Relaxed structures from a DFT study of these cases:
- solid Ni(C9H21Si2)2 (C9H21Si2 has SMILES C[Si](C)(C)C=C[CH-][Si](C)(C)C); molecular crystal
- gaseous Ni(C9H21Si2)2 (C9H21Si2 has SMILES C[Si](C)(C)C=C[CH-][Si](C)(C)C)

They can include metastable forms, forms that only their symmetry keeps from distorting, and reference structures, such as a clean host or a free molecule. Many lattices were held, and may come from another functional.

The crystal (Ni(C9H21Si2)2), relaxed in rev-vdW-DF2 with the lattice free:
{"group": "P-1", "cell": {"a": 10.127, "b": 10.261, "c": 12.592, "alpha": 91.03, "beta": 90.85, "gamma": 105.56}, "sites": [["C", "2i", 0.0014, 0.7513, 0.7775], ["C", "2i", 0.0046, 0.84, 0.8663], ["C", "2i", 0.0759, 0.7364, 0.1629], ["C", "2i", 0.1178, 0.1447, 0.0864], ["C", "2i", 0.1262, 0.108, 0.4049], ["C", "2i", 0.1279, 0.6991, 0.5613], ["C", "2i", 0.1446, 0.9903, 0.3519], ["C", "2i", 0.2163, 0.2738, 0.6061], ["C", "2i", 0.2229, 0.6034, 0.7688], ["C", "2i", 0.2337, 0.4545, 0.0558], ["C", "2i", 0.2437, 0.9993, 0.2715], ["C", "2i", 0.285, 0.421, 0.4002], ["C", "2i", 0.295, 0.9094, 0.7238], ["C", "2i", 0.3117, 0.2501, 0.9065], ["C", "2i", 0.3424, 0.8997, 0.0622], ["C", "2i", 0.3591, 0.7548, 0.2691], ["C", "2i", 0.4312, 0.2941, 0.1305], ["C", "2i", 0.4375, 0.2134, 0.4637], ["H", "2i", 0.0144, 0.7924, 0.119], ["H", "2i", 0.0219, 0.7003, 0.2367], ["H", "2i", 0.03, 0.0898, 0.4486], ["H", "2i", 0.0398, 0.6096, 0.548], ["H", "2i", 0.0635, 0.895, 0.3577], ["H", "2i", 0.0786, 0.6467, 0.1143], ["H", "2i", 0.0852, 0.3405, 0.2287], ["H", "2i", 0.1013, 0.0545, 0.0342], ["H", "2i", 0.1014, 0.9173, 0.8847], ["H", "2i", 0.1083, 0.7833, 0.5164], ["H", "2i", 0.1232, 0.3101, 0.6085], ["H", "2i", 0.1401, 0.4531, 0.0095], ["H", "2i", 0.1441, 0.5057, 0.7608], ["H", "2i", 0.1891, 0.4523, 0.4025], ["H", "2i", 0.1958, 0.1783, 0.6495], ["H", "2i", 0.2188, 0.6753, 0.5275], ["H", "2i", 0.2203, 0.4874, 0.1377], ["H", "2i", 0.2244, 0.2462, 0.8521], ["H", "2i", 0.2453, 0.6241, 0.8543], ["H", "2i", 0.2547, 0.9942, 0.6993], ["H", "2i", 0.2889, 0.9586, 0.0137], ["H", "2i", 0.2985, 0.3489, 0.6499], ["H", "2i", 0.3082, 0.7171, 0.3435], ["H", "2i", 0.3164, 0.4218, 0.3168], ["H", "2i", 0.3167, 0.5915, 0.7312], ["H", "2i", 0.3196, 0.532, 0.0223], ["H", "2i", 0.3316, 0.9288, 0.807], ["H", "2i", 0.3378, 0.0832, 0.2788], ["H", "2i", 0.3394, 0.1536, 0.8977], ["H", "2i", 0.3479, 0.8096, 0.015], ["H", "2i", 0.3645, 0.499, 0.4442], ["H", "2i", 0.3758, 0.6678, 0.2239], ["H", "2i", 0.3846, 0.9106, 0.6747], ["H", "2i", 0.3997, 0.3308, 0.8793], ["H", "2i", 0.4177, 0.3122, 0.2156], ["H", "2i", 0.4291, 0.1077, 0.4852], ["H", "2i", 0.4483, 0.9618, 0.077], ["H", "2i", 0.4606, 0.8232, 0.2901], ["H", "2i", 0.4644, 0.2006, 0.1224], ["H", "2i", 0.4845, 0.6215, 0.8967], ["H", "2i", 0.4869, 0.2309, 0.3859], ["H", "2i", 0.4933, 0.7203, 0.4773], ["Ni", "2i", 0.1098, 0.113, 0.245], ["Si", "2i", 0.1605, 0.7426, 0.7072], ["Si", "2i", 0.2539, 0.8476, 0.1909], ["Si", "2i", 0.2658, 0.2525, 0.4643], ["Si", "2i", 0.2717, 0.2845, 0.0484]]}

A free molecule (18 C, 42 H, 1 Ni and 4 Si atoms), relaxed in rev-vdW-DF2:
65
pbc="F F F"
H 0.523 -3.775 0.409
H 1.791 -4.756 1.188
H 2.185 -3.752 -0.223
H 1.186 -1.65 4.114
H 1.184 -3.419 3.957
H -0.116 -2.462 3.21
H 4.098 -1.634 3.006
H 4.465 -2.392 1.44
H 4.05 -3.407 2.843
H -0.677 2.776 0.387
H -0.586 3.179 -1.345
H 0.062 4.309 -0.13
H 1.908 2.31 2.019
H 2.767 3.694 1.317
H 3.466 2.061 1.194
H 2.728 4.435 -1.545
H 2.182 3.291 -2.793
H 3.673 2.961 -1.878
H 0.674 -1.292 -3.545
H -0.332 -1.422 -5.011
H -0.738 -2.373 -3.567
H -1.388 2.506 -3.584
H -0.774 1.681 -5.032
H 0.263 1.839 -3.595
H -3.855 0.602 -3.644
H -3.626 -1.16 -3.638
H -3.196 -0.213 -5.084
H -0.365 1.638 2.345
H -0.23 0.276 3.483
H -1.445 1.549 3.755
H -2.929 2.012 0.656
H -4.033 1.666 2
H -4.116 0.694 0.51
H -3.658 -0.494 3.983
H -2.526 -1.835 3.694
H -3.978 -1.666 2.68
H 2.451 -1.36 -0.936
H -1.624 -2.141 -1.23
H 1.538 0.155 1.629
H 1.756 0.559 -2.171
H -1.801 0.957 -0.941
H -1.363 -2.225 1.14
C 1.585 -3.79 0.7
C 0.963 -2.48 3.424
C 3.82 -2.459 2.33
C -0.048 3.242 -0.387
C 2.523 2.63 1.164
C 2.651 3.365 -1.798
C -0.36 -1.396 -3.909
C -0.77 1.661 -3.93
C -3.19 -0.209 -3.981
C -0.941 0.948 2.979
C -3.427 1.199 1.205
C -3.184 -1.104 3.197
C 2.049 -0.511 -0.363
C -1.648 -1.184 -0.687
C 1.67 -0.732 0.992
C 1.614 0.639 -1.083
C -1.502 0.02 -1.433
C -1.479 -1.212 0.728
Si 1.996 -2.358 1.854
Si 1.651 2.434 -0.496
Si -1.444 0.02 -3.301
Si -2.221 -0.019 1.99
Ni 0.1 -0.423 -0.262
